Simulation summary

Task: estimate the PBEsol on HSE06 geometries result for phosphorus substituting for silicon neighboring a vacant silicon site in 3C-SiC (3C polytype, charge -1, spin 1, about Cs symmetry, nucleus: Si with 4 C at 1.83 to 1.91 Å, 1.83 Å from the atom with the most spin, mean of 2 alike).
Answer: spin-up minus spin-down electron count in the atom's Voronoi cell 0.013 electrons

Q: What does PBEsol on HSE06 geometries give for sulfur substituting for oxygen neighboring fluorine in an interstitial position in monoclinic HfO$_{2}$ (charge 0, spin 1/2, on the O site with 3 Hf at a mean 2.08 Å, about C1 symmetry, nucleus: F with 3 Hf at 2.24 to 2.52 Å, 4 O at 2.38 to 2.55 Å and 1 S at 2.54 Å, part of the defect, 2.54 Å from the atom with the most spin) (remark: this charge is never the stable one)?
A: The spin-up minus spin-down electron count in the atom's Voronoi cell is 0.019 electrons.

Q: What does PBEsol on HSE06 geometries give for silicon substituting for gallium neighboring a vacant gallium site in zinc-blende GaAs (F$\bar{4}$3m, #216) (charge -1, spin 1/2, about C1 symmetry, nucleus: Ga with 4 As at 2.45 to 2.48 Å, 2.45 Å from the atom with the most spin)?
A: The spin-up minus spin-down electron count in the atom's Voronoi cell is 0.016 electrons.

Q: What does PBEsol on HSE06 geometries give for silicon substituting for hafnium neighboring tungsten substituting for hafnium in ordered Hf$_{0.5}$Zr$_{0.5}$O$_{2}$ (Pc, #7) (polar orthorhombic phase, Hf and Zr in alternate (001) planes, charge 0, spin 1, about C1 symmetry, nucleus: Si with 4 O at 1.65 to 1.70 Å, part of the defect, 4.15 Å from the atom with the most spin)?
A: The spin-up minus spin-down electron count in the atom's Voronoi cell is 0.003 electrons.

Q: What does r2SCAN on HSE06 geometries give for a substitutional gold atom neighboring vanadium in an interstitial position in diamond cubic Si (charge +2, spin 1, about C2v symmetry, nucleus: Si with 4 Si at 2.34 to 2.42 Å and 1 V at 2.47 Å, 2.47 Å from the atom with the most spin, mean of 2 alike)?
A: The spin-up minus spin-down electron count in the atom's Voronoi cell is 0.023 electrons.

Q: What does r2SCAN on HSE06 geometries give for Tc on Si's site in β-Si3N4 (P63/m) (charge +1, spin 1, about Cs symmetry, nucleus: Si with 4 N at 1.71 to 1.75 Å, 3.13 Å from the atom with the most spin)?
A: The spin-up minus spin-down electron count in the atom's Voronoi cell is 0.009 electrons.

Q: What does PBEsol on HSE06 geometries give for mercury substituting for tin in rutile SnO$_{2}$ (charge -1, spin 1/2, about C2h symmetry, nucleus: Sn with 6 O at 2.03 to 2.08 Å, 3.72 Å from the atom with the most spin, mean of 2 alike)?
A: The spin-up minus spin-down electron count in the atom's Voronoi cell is 0.001 electrons.

Task: estimate the r2SCAN on HSE06 geometries result for titanium substituting for zirconium neighboring the oxygen self-interstitial in monoclinic ZrO$_{2}$ (charge -1, spin 1/2, about C1 symmetry, nucleus: O with 3 Zr at 2.05 to 2.18 Å, 2.53 Å from the atom with the most spin) (remark: this charge is never the stable one).
Answer: spin-up minus spin-down electron count in the atom's Voronoi cell 0.038 electrons